| crystal | space group | method | calculated band gap [eV] |
|---|---|---|---|
| NaSrMnBr5 | C2/c | HSE06 | 4.9 |